Computed values

Formula	System	Theory	Remark	Result
parallel-stacked bilayer MoS₂ in AbA AbA registry	stacking listed bottom to top, anions in uppercase	HSE06-D3(BJ) on r²SCAN+rVV10 geometries	not checked against measurements; sensitive to the layer spacing, which this method didn't relax	ΔE_tot w.r.t. AbA BcB stacking 116.19 meV per unit cell
parallel bilayer of WS2 on MoS2 midway between AbA BcB and AbA CaC stacking	stacking listed bottom to top, anions in uppercase, layers strained to a common in-plane lattice constant	rev-vdW-DF2	not checked against measurements; sensitive to the choice of valence shells	ΔE_tot w.r.t. AbA BcB stacking 15.27 meV per unit cell; interlayer gap Δz between the interfacial atomic planes 3.150 Å
R-stacked bilayer WS₂ halfway between the AbA BcB and AbA CaC stackings	with +2% biaxial strain applied, stacking notation starts at the bottom, capitals mark anions	LDA	not checked against measurements	ΔE_tot w.r.t. AbA BcB stacking 19.05 meV per unit cell; interlayer gap Δz between the interfacial atomic planes 3.049 Å
R-stacked bilayer WSe₂ halfway between the AbA BcB and AbA CaC stackings	with -1% biaxial strain applied, stacking notation starts at the bottom, capitals mark anions	LDA	not checked against measurements	ΔE_tot w.r.t. AbA BcB stacking 17.64 meV per unit cell; interlayer gap Δz between the interfacial atomic planes 3.240 Å
a parallel bilayer of H-MoTe2 in AbA AbA stacking	at -2% biaxial strain, sites lettered from the bottom, anions in capitals	optB86b-vdW	not checked against measurements; sensitive to the choice of valence shells	ΔE_tot w.r.t. AbA BcB stacking 82.54 meV per unit cell; interlayer gap Δz between the interfacial atomic planes 4.172 Å
bilayer of H-MoSTe (Te-Mo-S from the bottom) on WSe2 with its upper layer shifted 7/12 of the cell's long diagonal from AbA AbA stacking	sites lettered from the bottom, anions in capitals, strained to a common lattice, AbA BcB is at 1/3	r²SCAN+rVV10	not checked against measurements	ΔE_tot w.r.t. AbA BcB stacking 3.14 meV per unit cell; interlayer gap Δz between the interfacial atomic planes 3.542 Å; out-of-plane potential difference (top minus bottom, in vacuum) -1432.8 mV
bilayer of WSSe (S-W-Se from the bottom) in AbA AbA stacking	stacking listed bottom to top, anions in uppercase	rev-vdW-DF2	not checked against measurements; sensitive to the choice of valence shells	ΔE_tot w.r.t. AbA BcB stacking 74.10 meV per unit cell; interlayer gap Δz between the interfacial atomic planes 3.712 Å
bilayer of MoSSe (Se-Mo-S from the bottom) on MoSSe (S-Mo-Se from the bottom) midway between AbA BcB and AbA CaC stacking	stacking listed bottom to top, anions in uppercase	HSE06-D3(BJ) on r²SCAN+rVV10 geometries	not checked against measurements; sensitive to the layer spacing, which this method didn't relax	ΔE_tot w.r.t. AbA BcB stacking 26.05 meV per unit cell
a bilayer of MoSSe (Se-Mo-S from the bottom) on WSe2 in AbA CaC stacking	sites lettered from the bottom, anions in capitals, strained to a common lattice	RPA@PBEsol on r²SCAN+rVV10 geometries	not checked against measurements; sensitive to the layer spacing, which this method didn't relax	ΔE_tot w.r.t. AbA BcB stacking 1.48 meV per unit cell
bilayer of WSSe (Se-W-S from the bottom) on WSe2 in AbA AbA stacking	stacking listed bottom to top, anions in uppercase, layers strained to a common in-plane lattice constant	LDA	not checked against measurements	ΔE_tot w.r.t. AbA BcB stacking 64.36 meV per unit cell; interlayer gap Δz between the interfacial atomic planes 3.822 Å; out-of-plane potential difference (top minus bottom, in vacuum) -682.8 mV
AbA CaC stacking configuration of the H-WSTe-on-WSe₂ bilayer (Te-W-S, Te facing WSe₂)	stacking listed bottom to top, anions in uppercase, layers strained to a common in-plane lattice constant	HSE06-D3(BJ) on r²SCAN+rVV10 geometries	not checked against measurements; sensitive to the layer spacing, which this method didn't relax	ΔE_tot w.r.t. AbA BcB stacking -14.51 meV per unit cell
bilayer of WSSe (Se-W-S from the bottom) on MoSSe (Se-Mo-S from the bottom) in AbA CaC stacking	stacking listed bottom to top, anions in uppercase, layers strained to a common in-plane lattice constant	optB86b-vdW	not checked against measurements; sensitive to the choice of valence shells	ΔE_tot w.r.t. AbA BcB stacking -8.36 meV per unit cell; interlayer gap Δz between the interfacial atomic planes 3.082 Å
parallel-stacked bilayer MoSe₂ in AbA AbA registry	with +1% biaxial strain applied, stacking notation starts at the bottom, capitals mark anions	rev-vdW-DF2	not checked against measurements; sensitive to the choice of valence shells	ΔE_tot w.r.t. AbA BcB stacking 79.74 meV per unit cell; interlayer gap Δz between the interfacial atomic planes 3.786 Å
bilayer of H-MoSTe (S-Mo-Te from the bottom) on MoSe2 with its upper layer shifted 7/12 of the cell's long diagonal from AbA AbA stacking	sites lettered from the bottom, anions in capitals, strained to a common lattice, AbA BcB is at 1/3	r²SCAN+rVV10	not checked against measurements	ΔE_tot w.r.t. AbA BcB stacking 15.02 meV per unit cell; interlayer gap Δz between the interfacial atomic planes 3.198 Å; out-of-plane potential difference (top minus bottom, in vacuum) 1482.5 mV
parallel bilayer of MoSe2 on WSe2 midway between AbA BcB and AbA CaC stacking	stacking listed bottom to top, anions in uppercase, layers strained to a common in-plane lattice constant	RPA@PBEsol on r²SCAN+rVV10 geometries	not checked against measurements; sensitive to the layer spacing, which this method didn't relax	ΔE_tot w.r.t. AbA BcB stacking 14.72 meV per unit cell
a parallel bilayer of H-WTe2 on H-MoTe2 with its upper layer shifted 1/6 of the cell's long diagonal from AbA AbA stacking	sites lettered from the bottom, anions in capitals, strained to a common lattice, AbA BcB is at 1/3	r²SCAN+rVV10	not checked against measurements	ΔE_tot w.r.t. AbA BcB stacking 51.27 meV per unit cell; interlayer gap Δz between the interfacial atomic planes 3.986 Å; out-of-plane potential difference (top minus bottom, in vacuum) 16.3 mV